Crystal & Space group & System & Method & Remark & Result & experimental value \\
\hline
cubic Sr$_{2}$FeCuO$_{6}$ & Fm$\bar{3}$m, cubic & uniaxially strained by +2.4% along [111] & DFT-PBE & - & calculated E$_{gap}$ 0.00 eV & - \\
monoclinic Ni$_{2}$PAsSe$_{6}$ & Cm, monoclinic & - & rev-vdW-DF2 & - & mean atomic volume 20.9 Å³ per atom & - \\
rhombohedral rubidium monoxide (Rb$_{2}$O) & R$\bar{3}$m, rhombohedral & cell parameters taken from Cs$_{2}$O & vdW-DF2 & doubtful: it relaxed to a cell whose proportions differ from the given one's by over 8% & calculated E$_{gap}$ 0.00 eV & - \\
monoclinic HZO (HfZrO$_{4}$) & P2$_{1}$/c, monoclinic & - & vdW-DF-cx & - & calculated min. direct gap 3.754 eV & - \\
cubic Li$_{2}$NiIn & F$\bar{4}$3m, cubic & - & PW91 & - & minimum optical phonon frequency ω$_{min}$ at the Γ point (imaginary modes negative) 155.0 cm-1 & - \\
spinel MnIn$_{2}$O$_{4}$ & - & under biaxial strain of +0.75% in the (001) plane & DFT-PBE & - & ρ 6.060 g/cm3; average nearest-neighbor distance 2.131 angstrom; minimum distance from In to its nearest neighbors 2.208 angstrom; distance from In to its farthest first-shell neighbor 2.223 angstrom; strain perpendicular to the (001) plane -0.863 % & - \\
LiMgAuSn & F-43m & on the lattice of LiMgPdSn & PET-OMat-S (machine-learned potential) & without LO-TO splitting & highest optical phonon frequency at Γ 322 cm-1 & - \\
cubic SrCo$_{2}$ & Fd$\bar{3}$m, cubic & - & DFT-PBEsol & doubtful & minimum optical phonon frequency ω$_{min}$ at the Γ point (imaginary modes negative) 22.80 cm-1 & - \\
calcite calcium carbonate & - & - & DFT (LDA) & - & hole effective mass (harmonic mean over directions) 2.249 m0 & - \\
FeB-type TiSi & Pnma & -0.8% uniaxial strain along [010] & DFT-PBEsol & - & electronic DOS in a window of about ±0.2 eV centered on the Fermi energy 0.305 states/eV per atom; energy difference ΔE with respect to the unstrained lattice 0.801 meV per atom; tension-positive uniaxial stress -1.766 GPa & - \\
Ta2Nb4C3 & P-3m1 & +1.5% uniaxial strain along [1-100], other dimensions held & DFT-PBE & - & average nearest-neighbor distance 2.199 angstrom; minimum distance from Ta to its nearest neighbors 2.197 angstrom; distance from Ta to its farthest first-shell neighbor 2.214 angstrom & - \\
tetragonal NiZn & - & uniaxially strained by -1.5% along [100] & DFT-PBEsol & - & unit-cell edge length c 3.275 angstrom; ρ 8.994 g/cm3; average nearest-neighbor distance 2.486 angstrom; minimum distance from Ni to its nearest neighbors 2.486 angstrom; distance from Ni to its farthest first-shell neighbor 2.661 angstrom; average transverse strain 0.573 % & unstrained NiZn (L1_0, P4/mmm): a = 2.73, c = 3.19 Å \\
CdHgSe2 & P-4m2 & - & PET-OMAD-S (machine-learned potential) & - & mean atomic volume 28.5 Å³ per atom & - \\
monoclinic MgPb$_{4}$Se$_{3}$Te$_{2}$ & Cm, monoclinic & - & SevenNet-l3i5 (machine-learned potential) & - & formation enthalpy -0.59 eV per atom & - \\
trigonal HgCd$_{2}$S$_{2}$Se & P3m1, trigonal & cell parameters taken from HgZn$_{2}$S$_{2}$Se & hybrid DFT (HSE06) & - & calculated min. direct gap 1.425 eV & - \\
tetragonal MgAg$_{2}$SiSe$_{4}$ & I$\bar{4}$, tetragonal & - & MACE-MPA-0 (machine-learned potential) & - & minimum optical phonon frequency ω$_{min}$ at the Γ point (imaginary modes negative) 18.59 cm-1 & - \\
tetragonal BaSrZr$_{2}$O$_{6}$ & P4/mmm, tetragonal & - & DFT-PBEsol & - & mean atomic volume 14.4 Å³ per atom & - \\
trigonal Mg$_{3}$Zn$_{3}$TeS$_{2}$Se$_{3}$ & P31m, trigonal & - & PET-OMat-S (machine-learned potential) & - & formation enthalpy -0.95 eV per atom & - \\
tetragonal CuScSe$_{2}$ & I$\bar{4}$2d, tetragonal & - & DFT-PBEsol & doubtful: it includes the strain energy of another functional's geometry & formation enthalpy -0.92 eV per atom & - \\
monoclinic AlB$_{5}$N$_{3}$As$_{3}$ & C2, monoclinic & cell parameters taken from AlB$_{5}$N$_{3}$P$_{3}$ & r2SCAN+rVV10 & - & calculated min. direct gap 1.722 eV & - \\
Sn2SO & - & sheet, +1% biaxial strain in its plane & DFT-PBEsol & - & average nearest-neighbor distance 2.260 angstrom; thickness d from the bottommost to the topmost atom 2.754 angstrom; minimum distance from S to its nearest neighbors 2.568 angstrom; distance from S to its farthest first-shell neighbor 2.618 angstrom & - \\
rhombohedral CdZnSeTe & R3m, rhombohedral & - & DFT-PBEsol & - & mean atomic volume 22.5 Å³ per atom & - \\
triclinic NaNbOH$_{3}$ & P$\bar{1}$, triclinic & pressure: 3 GPa & RPBE & - & electronic DOS in a window of about ±0.4 eV centered on the Fermi energy 0.158 states/eV per atom & - \\
RuO4 & C2/c & +1.6% uniaxial strain along [001] & PET-OMAD-S+D3(BJ) (machine-learned potential) & - & energy difference ΔE with respect to the unstrained lattice 0.296 meV per atom; tension-positive uniaxial stress 0.340 GPa & - \\